At the r²SCAN ΔSCF level, a Ga atom (neighbours O at 1.82, 1.84, 1.85 and 1.99 Å; nearest metal Zn at 3.13 Å; 2.27 Å from the defect) at an O vacancy (charge +2; the missing O was bonded to 1 Ga and 2 Zn; nearest metals Zn at 2.2 Å, Ga at 2.3 Å, Zn at 2.5 Å, Zn at 3.1 Å and Ga at 3.7 Å) in low-density a-InGaZnO<sub>4</sub> (ρ = 5.53 g/cm³) (remark: not checked against measurements; a learned potential made the glass; without the cell's charged background, about 0.2 eV higher per unit of positive charge) shows a Ga 2p chemical shift in binding energy, referenced to the average of all Ga sites in the defect-free film of 0.06 eV. According to PBEsol ΔSCF on HSE06 geometries, a Ga atom (bonded to 4 N at 1.89 to 2.32 Å and 1 H at 1.94 Å; bonded to the added H; 6.0 Å into the Al0.25Ga0.75N from the interface at the Ga face (0001) of GaN) at interstitial H (charge +1; 4.9 Å into the Al0.25Ga0.75N from the interface at the N face (000-1) of GaN) in a stack of pseudomorphic Al0.25Ga0.75N on GaN(0001) (remark: atoms' shifts narrowly missed their lab check; one small model of the interface; the alloy is an ordered stand-in) has a Ga 2p BE shift vs. the same atom without the defect of 1.02 eV, a Ga 2p chemical shift due to initial-state effects, relative to the same atom in the defect-free system of 1.16 eV and a contribution of final-state screening to the gallium 2p XPS shift compared with the same atom without the defect of -0.14 eV.